Calculated properties

| compound | symmetry | system | method | result |
|---|---|---|---|---|
| MgZn4SeTe4 | Imm2 | - | M06-SX | computed minimum direct band gap 2.380 eV |
| molybdenum vanadium silicide (Mo2VSi3) | Amm2 | - | r2SCAN+SOC | computed electronic band gap 0.00 eV |
| trigonal dititanium carbide | R-3m | - | PBEsol | bulk modulus K 144 GPa |
| MgZn3S2Te2 | R3m | - | HSE06 | average electron effective mass 0.19 m0 |
| BiCuO4 | Cmmm | +1% biaxial strain in the (001) plane | LDA (VWN) | computed electronic band gap 0.00 eV |
| silver zinc indium oxide (AgZn2InO4) | I-42m | - | SevenNet-0 (machine-learned potential) | lowest optical-branch frequency at the BZ center (negative for an imaginary mode) 55.20 1/cm |
| YGaN2 | P2/m | - | HSE06 | lowest optical-branch frequency at the BZ center (negative for an imaginary mode) -282.8 1/cm |
| MgNiGa intermetallic | I4mm | - | HSE06 | lowest optical-branch frequency at the BZ center (negative for an imaginary mode) 161.0 1/cm |